Simulation summary

r²SCAN on HSE06 geometries run on 4H-SiC (space group P63mc), Si-As pair (SiC–AsSi), 4H polytype, charge 0, spin 1/2, on the hexagonal site of C and the quasi-cubic site of Si, about Cs symmetry, nucleus: As with 3 C at 1.97 to 1.98 Å and 1 Si at 2.21 Å, part of the defect and with the most spin (remark: this charge is never the stable one; the isotropic part lacks core polarization; in a test radical the isotropic part was over 25% off the all-electron value) finished: isotropic ⁷⁵As hyperfine coupling a = 1348 MHz, axial ⁷⁵As hyperfine coupling b (A∥ = a + 2b) = 44.0 MHz
DD-PBE0 on HSE06 geometries run on zinc blende GaAs (space group F-43m), Ga-Ga pair (GaAs–GaAs), charge -1, spin 1/2, about C1 symmetry, nucleus: As with 4 Ga at 2.45 to 2.47 Å, 3.99 Å from the atom with the most spin (remark: sensitive to the k-mesh; rough, as it's sensitive to the k-mesh; the isotropic part lacks core polarization) finished: isotropic ⁷⁵As hyperfine coupling a = 19.8 MHz, axial ⁷⁵As hyperfine coupling b (A∥ = a + 2b) = 16.5 MHz